DFT results

| compound | symmetry | case | theory | remark | result |
|---|---|---|---|---|---|
| rhombohedral CdHg2Zn2Se5 | R3m, No. 160 | R3m order with 0% unlike pairs | r2SCAN | - | lattice parameter a 4.210 Å; lattice parameter c 52.08 Å; density 6.475 g cm⁻³; mean NN distance 2.551 Å |
| monoclinic RhGeS | P21/c, No. 14 | on the lattice of RhSnS | HSE06 | - | calculated band-gap energy 0.23 eV |
| In4NPSb2 | R3m | -3% biaxial strain in the (0001) plane | r2SCAN | - | lattice parameter a 4.109 Å; lattice parameter c 43.31 Å; density 5.883 g cm⁻³; mean NN distance 2.492 Å; shortest N nearest-neighbour distance 2.165 Å; longest N bond length in the first coordination shell 2.165 Å |
| NiRu | Pm-3m | on the lattice of NiFe | PBEsol | - | magnetic moment 0.00 μB per atom |
| tetragonal Ti2ZrCo3 | P4/mmm, No. 123 | - | MACE-MPA-0 (machine-learned potential) | without LO-TO splitting | top zone-centre optical mode 270 cm⁻¹ |
| lanthanum zirconate pyrochlore | - | +2% biaxial strain in the (001) plane | LDA | - | calculated band-gap energy 3.82 eV |
| B-Ta2O5 | C2/c | -4.5% uniaxial strain along [100], other dimensions held | PBEsol | - | electron band mass 1.18 m_0 |
| orthorhombic Sc2Co4MgZn | Amm2, No. 38 | - | PBEsol | - | electronic density of states near the Fermi level (within about 0.2 eV) 0.807 states/eV per atom |
| tetragonal NiZr4N5 | I4/m, No. 87 | - | HSE06 | - | electronic density of states near the Fermi level (within about 0.2 eV) 0.194 states/eV per atom; spin polarisation near the Fermi level -3.34 %; largest local magnetic moment (spin contribution) 1.673 Bohr magnetons |
| tetragonal YHf2Al4 | I4/mmm, No. 139 | - | SOGGA | - | formation energy from the elements -0.39 eV per atom |
| monoclinic Sr2TiIrO6 | C2/m, No. 12 | - | r2SCAN | - | formation energy from the elements -2.66 eV per atom |
| hexagonal Zr6SiAs2 | P-62m, No. 189 | - | PBEsol | - | softest optical mode frequency at q = 0 (negative if unstable) 102.8 cm⁻¹ |
| monoclinic CoPt7Ge4 | Pm, No. 6 | +3% biaxial strain in the (001) plane | PBEsol | - | atomic volume 15.0 Å³/atom |
| monoclinic Ti2Si2O7 | C2/m, No. 12 | +0.75% uniaxial strain along [010] | HSE06 | - | magnetic moment 0.18 μB per atom |
| monoclinic C5H5FIN | P21/m, No. 11 | - | HSE06+D3 | - | atomic volume 14.0 Å³/atom |
| rhombohedral Pd3SeS5 | R3, No. 146 | -1% biaxial strain in the (0001) plane | rev-vdW-DF2 | - | calculated band-gap energy 0.00 eV |